Calculated properties

[r²SCAN+rVV10 with HSE06 band edges] orthorhombic GdAlO₃(100) with an orthorhombic CaTiO₃(001) overlayer, lattice match 4 (remark: 4f levels left out): valence band offset (CaTiO₃ relative to GdAlO₃) = -0.166 eV, conduction band offset (CaTiO₃ relative to GdAlO₃) = -3.08 eV
[r²SCAN+rVV10 with HSE06 band edges] rhombohedral ZnSnF₆(011̄2) with a cubic CaF₂(110) overlayer: valence band offset (CaF₂ relative to ZnSnF₆) = 3.33 eV, conduction band offset (CaF₂ relative to ZnSnF₆) = 6.50 eV
[r²SCAN+rVV10 with HSE06 band edges] tetragonal BaTiO₃(110) with a cubic ZnCr₂O₄(110) overlayer, lattice match 3: valence band offset (ZnCr₂O₄ relative to BaTiO₃) = 1.24 eV, conduction band offset (ZnCr₂O₄ relative to BaTiO₃) = 2.21 eV
[r²SCAN+rVV10 with HSE06 band edges] Fd-3m Ge(100) on Pm-3m SrZrO3(100): valence band offset (Ge relative to SrZrO₃) = 3.91 eV, conduction band offset (Ge relative to SrZrO₃) = -0.271 eV
[r²SCAN+rVV10 with HSE06 band edges] Fm-3m NaCl(110) on Cmce P(010): valence band offset (NaCl relative to P) = -3.00 eV, conduction band offset (NaCl relative to P) = 3.29 eV
[r²SCAN+rVV10 with HSE06 band edges] tetragonal Ba₂ZrO₄(001) with a trigonal BaSb₂O₆(112̄0) overlayer: valence band offset (BaSb₂O₆ relative to Ba₂ZrO₄) = -1.44 eV, conduction band offset (BaSb₂O₆ relative to Ba₂ZrO₄) = -1.19 eV
[r²SCAN+rVV10 with HSE06 band edges] trigonal BaMg₂Bi₂(0001) with a cubic LiCl(100) overlayer: valence band offset (LiCl relative to BaMg₂Bi₂) = -4.87 eV, conduction band offset (LiCl relative to BaMg₂Bi₂) = 2.45 eV
[r²SCAN+rVV10 with HSE06 band edges] P-3m1 CaI2(0001) on I4/mmm K2HgO2(001): valence band offset (CaI₂ relative to K₂HgO₂) = -2.68 eV, conduction band offset (CaI₂ relative to K₂HgO₂) = -1.69 eV
[r²SCAN+rVV10 with HSE06 band edges] hexagonal MoTe₂(0001) with a trigonal AlPO₄(0001) overlayer: valence band offset (AlPO₄ relative to MoTe₂) = -3.08 eV, conduction band offset (AlPO₄ relative to MoTe₂) = 3.55 eV
[r²SCAN+rVV10 with HSE06 band edges] cubic SiGe(110) with a rhombohedral NaErS₂(101̄4) overlayer (remark: 4f levels left out): valence band offset (NaErS₂ relative to SiGe) = -2.53 eV, conduction band offset (NaErS₂ relative to SiGe) = -0.403 eV
[r²SCAN+rVV10 with HSE06 band edges] trigonal BaZnO₂(101̄0) with a tetragonal GeO₂(100) overlayer, lattice match 2: valence band offset (GeO₂ relative to BaZnO₂) = -2.38 eV, conduction band offset (GeO₂ relative to BaZnO₂) = -2.61 eV
[r²SCAN+rVV10 with HSE06 band edges] orthorhombic Ge₂ON₂(110) with a cubic ZnS(110) overlayer, lattice match 2: valence band offset (ZnS relative to Ge₂ON₂) = 0.382 eV, conduction band offset (ZnS relative to Ge₂ON₂) = -0.672 eV